Computed values

We ran r2SCAN+rVV10 on Ru substituting for Si at the coincidence interface of Si-terminated CoSi2(111) with two sheets of graphene (one solute atom per 1.10 nm², matched at 3:7 surface cells, rotated by 10.9°, graphene strained by 0.1% and 0.1%) (remark: not checked against measurements; an idealized interface, with no sites tried inside the graphene; the solute relaxes over 1 Å off that site) and found that its segregation energy from a substitutional site in bulk CoSi2 (negative if bound) (most stable site) is -0.67 eV.